First-principles data

[hybrid DFT (HSE06)] sapphire (aluminum oxide), Y–vacancy pair moving on the Al sublattice, path: the lowest for long-range travel, charge -3 (remark: a rival form or path lies close; not checked against measurements): volume of migration, defined as +∂Em/∂p = 5.0 Å3, biaxial strain sensitivity of the activation energy for migration, (001) plane, tension positive = -95 meV/%, lower limit over orientations of the slope of hopping barrier versus tensile strain, uniaxial loading along [100] = -280 meV/%, maximum strain derivative of the migration barrier over orientations, uniaxial stress along [100] (tensile strain positive) = 110 meV/%
[B3LYP-D4/C-PCM] Ge–H oxidation in Ge(GeH3)2(SiH3)–H (SiGe cluster model) by H2O2(aq), 3 extra explicit waters, c(etchant) = 1 mol/L, oxidation in one step (remark: this method missed its lab check; B3LYP-D4 and ωB97M-V disagree, so the saddle may be misplaced; ωB97M-V's barriers for Ge and SiGe are far above those from measured etch rates): Gibbs free energy increase at 25 °C between the two points that define the ωB97M-V barrier = 112.6 kJ/mol
[r2SCAN+rVV10] amorphous SiO2 surface with 4.1 OH groups per nm², band of the symmetric C-H stretch of CH2 bonded to two C (mixed with the symmetric C-H stretch of CH2 bonded to C and Si; one mode per cell) at the reacting site after the step O-H* + Si(nPr)Cl3 → O-Si(nPr)Cl2* + HCl, cell area 1.5 nm² (remark: not checked against measurements; one small patch, and a learned potential made the glass; the product may have lower forms): IR intensity per cell with the field normal to the surface = 0.4 km/mol
[r2SCAN+rVV10] Si(100)-(2×1):H with one H per dimer atom, reaction GeCl4 → GeCl3* + Cl* (opening one of the surface's Si-Si bonds), 1.18 nm² supercell (remark: not checked against measurements): ΔE, separated reactants → adsorbed products = -0.84 eV